Compound; Case; Theory; Remark; Isotropic ¹¹B hyperfine coupling constant [MHz]; A_dip(¹¹B) (A∥ = A_iso + 2A_dip) [MHz]
hexagonal BN; complex of a C atom occupying a N lattice site and a C atom occupying a N lattice site, at the measured lattice, charge +1, spin 1/2, about C2v symmetry, nucleus: B with 3 N at 1.44 Å, 3.9 Å from the atom with the most spin; r2SCAN on HSE06 geometries; in a test radical the isotropic part was over 25% off the all-electron value; -4.91; 0.80